DFT results

- Ni8AgAu (space group P2/m): DFT (PBEsol) volume 11.9 Å³/atom
- VCa2O4 (space group Pbam), spins alternating (010) planes: hybrid DFT (HSE06) net moment 0.00 μB/atom
- CuAuK2Se2 (space group C2/m): SG4 (remark: without LO-TO splitting) top optical phonon 318 cm-1
- GaRh2U2 (space group P4/mbm): DFT (LDA) (remark: doubtful) volume 18.3 Å³/atom
- BaLa5Se8 (space group I-4): SevenNet-0 (machine-learned potential) shear modulus (Hill average) 20.86 GPa, Young's modulus (Hill average) 56.10 GPa, elastic constant C11 95.60 GPa, elastic constant C12 41.69 GPa, elastic constant C13 40.18 GPa, elastic constant C33 106.5 GPa
- KLaCl4 (space group P4/mmm): PET-MAD-S 1.6 (machine-learned potential) shear modulus (Hill average) 14.15 GPa, Young's modulus (Hill average) 36.63 GPa, elastic constant C11 63.22 GPa, elastic constant C12 33.23 GPa, elastic constant C13 12.86 GPa, elastic constant C33 38.84 GPa
- MnSr2CdO5 (space group Immm): DFT (LDA) (remark: not the ground state) largest spin moment on one atom 2.498 μB
- TlSrO6Cl (space group P312): MACE-MPA-0 (machine-learned potential) volume 15.0 Å³/atom